{"compound": "VPt₂S₃Se₃", "space_group": "Cm", "system": "free-standing 2D crystal, 2L", "method": "HSE06+D3(BJ)", "largest spin moment on one atom [μB]": 1.308}
{"compound": "Ti3AlC2", "space_group": "P63/mmc", "system": "Pt substituting for Al, 1 in 8", "method": "HSE", "substitution energy [eV]": -0.4}
{"compound": "Ti₂GaC(11-20) slab", "space_group": "R-3m", "system": "thickness t = 4.6 Å", "method": "DFT-LDA", "remark": "doubtful: it includes the strain energy of another functional's geometry", "surface energy [J/m²]": 2.8}
{"compound": "Hf₂ZrS₄Se₂", "space_group": "P-3m1", "system": "neutral zirconium self-interstitial (Zrᵢ), supercell size: 36 atoms", "method": "r²SCAN", "remark": "doubtful", "net spin moment of the cell [μB]": 0.444, "largest spin moment on one atom [μB]": 0.044}
{"compound": "LiZnPO₄ (lithium zinc phosphate)", "space_group": "I-4", "method": "vdW-DF3-opt1", "hole mass (harmonic mean over directions) [m_e]": 2.859}
{"compound": "SnHgS₂", "space_group": "P3m1", "system": "bismuth replacing sulfur (Bi_S) (site 1 of 2), on 1 of 18 sublattice sites", "method": "HSE", "remark": "doubtful: it relaxed to a cell whose proportions differ from the given one's by over 8%", "substitution energy [eV]": 2.2}
{"compound": "CuAsO₂", "space_group": "P-1", "system": "free-standing 2D crystal, 3L", "method": "rVV10", "electron effective mass [electron masses]": 1.04}
{"compound": "orthorhombic lanthanum yttrium oxide", "space_group": "Pnma", "method": "DD-PBE0", "calculated widest gap near the Fermi level [eV]": 6.913, "calculated gap between filled and empty levels [eV]": 6.913}
{"compound": "layered perovskite Sr2RuO4", "space_group": "I4/mmm", "method": "OFR2", "density of states within about 0.4 eV of the Fermi level [states/eV per atom]": 0.471}
{"compound": "ordered PbS₀.₈Te₀.₂", "space_group": "Immm", "system": "neutral vacant sulfur site (Va_S) (site 2 of 2), 30-atom cell, μi = μi(pure element)", "method": "BLYP", "remark": "doubtful: it includes the strain energy of another functional's geometry", "formation energy [eV]": 1.9}
{"compound": "V₄Mo₄Cr(110) slab", "space_group": "I4/mmm", "system": "thickness t = 19.2 Å", "method": "r²SCAN", "mean distance to the nearest neighbour [Å]": 2.566, "distance between the film's outermost nuclei [Å]": 17.05, "shortest distance between two atoms [Å]": 2.452}
{"compound": "TaPt₄", "space_group": "C2/m", "system": "neutral vacant tantalum site (Va_Ta), 30-atom supercell, Pt-rich conditions", "method": "HSE", "remark": "doubtful: it includes the strain energy of another functional's geometry", "formation energy [eV]": 1.7}